Ru2CaP2 (I4/mmm), point defect K_Ca, substituted fraction x = 1/5; r2SCAN+SOC; substitution energy E_sub 2.0 eV
BiNi2ZrSc4 (Fmmm), point defect Mg_Bi, substituted fraction x = 1/4; PBEsol; substitution energy E_sub 2.2 eV
Pd2BaPSb (Fmmm), point defect As_P, substituted fraction x = 1/6; r²SCAN; substitution energy E_sub 0.0 eV
Nb3Ta3AsP5 (P1), point defect Ti_Ta (next to 4 As and 2 P), substituted fraction x = 1/12; r²SCAN; substitution energy E_sub -0.5 eV
copper germanium sulfide (Cu2GeS3) (Imm2), point defect Pb_Ge, substituted fraction x = 1/5; LDA (remark: doubtful: it includes the strain energy of another functional's geometry); substitution energy E_sub 0.8 eV
SnCdPAs (I2_12_12_1), point defect Sb_As, substituted fraction x = 1/8; HSE06; substitution energy E_sub 0.4 eV
MnLa2MgO6 (R-3), point defect Cu_Mg, substituted fraction x = 1/4; PBEsol (remark: doubtful); substitution energy E_sub 4.9 eV
Cu2La2O5 (P4_2/m), point defect Hf_La, substituted fraction x = 1/8; HSE06 (remark: doubtful: the cells may differ in a second way, such as a distortion that only some of them made, so their differences needn't come from the stated change); substitution energy E_sub -0.7 eV
Sc4Si3 (I-43d), point defect Ge_Si, substituted fraction x = 1/12; rev-vdW-DF2 (remark: doubtful: it includes the strain energy of another functional's geometry); substitution energy E_sub -0.3 eV
ZrCu2Rb2S4 (P-1), point defect Ba_Rb, substituted fraction x = 1/6; PET-MAD-S 1.6 (machine-learned potential); substitution energy E_sub -1.3 eV
GaMn2Ta (P4/mmm), substitutional vanadium on the Ta site, substituted fraction x = 1/8; PBEsol (remark: doubtful); substitution energy E_sub 0.0 eV
Al5PtMg (P4/mmm), point defect Pb_Al (11-fold site), substituted fraction x = 1/20; BEEF-vdW (remark: doubtful: it includes the strain energy of another functional's geometry); substitution energy E_sub 1.5 eV
Cu8Pt3 (C2/m), point defect Co_Pt (next to 11 Cu and 1 Pt), substituted fraction x = 1/9; PBEsol; substitution energy E_sub 1.1 eV
BaPd2Cu3 (P6/mmm), Ag substituting for Pd, 1 in 12; r2SCAN+SOC (remark: doubtful: it includes the strain energy of another functional's geometry); substitution energy E_sub 0.6 eV
Zr2ZnAl (I4/mmm), Ga substituting for Al, 1 in 8; PBEsol; substitution energy E_sub -0.3 eV
Al3GaN2As2 (P3m1), point defect Te_As (next to 4 Al), substituted fraction x = 1/8; HSE06 (remark: doubtful: it includes the strain energy of another functional's geometry); substitution energy E_sub 1.0 eV
CNAS (Ca3Al3Si2NbO14), point defect Ga_Al, substituted fraction x = 1/6; LDA (remark: doubtful: it includes the strain energy of another functional's geometry); substitution energy E_sub 3.1 eV
Co6MgP4 (P-6m2), point defect S_P (9-fold site), substituted fraction x = 1/12; PBEsol; substitution energy E_sub 1.3 eV
double perovskite Sr2AlTaO6 (Fm-3m), H substituting for O, 1 in 24; PBEsol (remark: doubtful); substitution energy E_sub 6.0 eV
AuAgS (P2_1/m), point defect Te_S, substituted fraction x = 1/12; r2SCAN+D4; substitution energy E_sub 0.5 eV
wurtz-stannite HgCu2SiS4, point defect Se_Hg, substituted fraction x = 1/4; r2SCAN+D3(BJ)-ATM+SOC (remark: doubtful: it includes the strain energy of another functional's geometry); substitution energy E_sub 2.2 eV
Ti3Sn (Pm-3m), In substituting for Sn, 1 in 8; r2SCAN+SOC (remark: doubtful: it includes the strain energy of another functional's geometry); substitution energy E_sub 0.5 eV
fluorite-type PtAl2 (Fm-3m), As substituting for Pt, 1 in 16; SG4 (remark: doubtful); substitution energy E_sub 1.3 eV
V2PdTe6, point defect Ir_V in a sheet, substituted fraction x = 1/6; PBEsol (remark: doubtful); substitution energy E_sub 0.4 eV
InGa4Al3As8 (Pm), Sn substituting for Al (site 1 of 3), 1 in 6; PBEsol (remark: doubtful); substitution energy E_sub 1.4 eV
Hf2Ge (I4/mcm), point defect Bi_Hf, substituted fraction x = 1/16; MACE-MPA-0 (machine-learned potential); substitution energy E_sub 2.3 eV
Zr2CuLaN4 (P2_1/m), point defect Zn_Cu, substituted fraction x = 1/4; vdW-DF2 (remark: doubtful: it includes the strain energy of another functional's geometry); substitution energy E_sub -0.2 eV
CuPd2Y3 (P-3m1), point defect Li_Pd (site 3 of 3), substituted fraction x = 1/12; MACE-MPA-0 (machine-learned potential); substitution energy E_sub 1.8 eV
Zn3CdS2Te2 (P3m1), point defect Se_Te (site 1 of 2), substituted fraction x = 1/8; r2SCAN+D4; substitution energy E_sub -0.6 eV
Ta3Ir (Pm-3n), Pt substituting for Ir, 1 in 8; rVV10 (remark: doubtful: it includes the strain energy of another functional's geometry); substitution energy E_sub 0.2 eV
Cu4CaSi3 (P4/mmm), point defect Pb_Si (5-fold site), substituted fraction x = 1/12; r²SCAN (remark: doubtful); substitution energy E_sub 0.8 eV
InBi3S6 (Cm), point defect I_S (site 3 of 6), substituted fraction x = 1/18; r2SCAN+D3(BJ); substitution energy E_sub 0.7 eV